compound & symmetry & case & method & remark & result \\
\hline
Ga$_{2}$TaSbO$_{8}$ & #65 & pressure: 9 GPa & HSE06 & - & calculated smallest direct gap 3.749 eV \\
PdCo$_{2}$PtGe$_{2}$ & #38 & pressure: 4.5 GPa & HSE06 & - & calculated band gap 0.0 eV \\
BaMgAg$_{2}$V$_{2}$O$_{8}$ & #147 & -1.6% strain applied along the [0001] axis & PET-OMat-S (machine-learned potential) & - & volume 14 Å³/atom \\
SnTiO$_{3}$ & #38 & - & MS2 & - & volume 12 Å³/atom \\
In$_{3}$Ga$_{3}$Sb$_{2}$As$_{4}$ & #156 & - & vdW-DF2 & without LO-TO splitting & highest zone-center phonon frequency 217 cm-1 \\
Ta8Cr & I4/mmm & - & PBEsol & - & volume 17 Å³/atom \\
Ti$_{3}$In$_{2}$ & #166 & - & PET-OMat-S (machine-learned potential) & - & elastic constant C44 49.50 GPa; Poisson's ratio (Hill average) 0.338; longitudinal speed of sound in a polycrystal 4.669 km/s; transverse speed of sound in a polycrystal 2.311 km/s; elastic Debye temperature 288.8 K \\
cubic K$_{2}$TeBr$_{6}$ & #225 & -3% strain applied along the [001] axis & GW (G0W0@r2SCAN) & - & calculated smallest direct gap 3.747 eV \\